The band of the rock of CH3 bonded to N (mixed with the antisymmetric deformation of CH3 bonded to N; the 2nd highest in wavenumber of 5 such; one mode per cell) at the reacting site after the step O-H* + SiMe2(NMe2)2 → O-SiMe(NMe2)2* + CH4 on α-cristobalite SiO2(101) with 4.9 single silanols per nm² (1.6 nm² cell) was studied in rev-vdW-DF2 (remark: not checked against measurements; the product may have lower forms), where its IR band intensity per simulation cell (electric field along the surface normal) equals 0.4 km/mol.

P on O's site in InGaZnO4 (P2/m) (with its cations ordered, on the O site with 3 In + 1 Zn neighbours at a mean 2.12 Å, net spin 1 μB at charge +6 and 0 μB at charge +5) was studied in DD-r2SCAN (remark: it has rearranged away from the named sites; one charge is never the lowest (negative U); an unsure charge correction), where its configuration-coordinate difference ΔQ between the q = +6 and q = +5 equilibrium geometries equals 4.13 amu^½ Å and its peak atomic displacement for the +6/+5 charge-state pair equals 0.34 Å.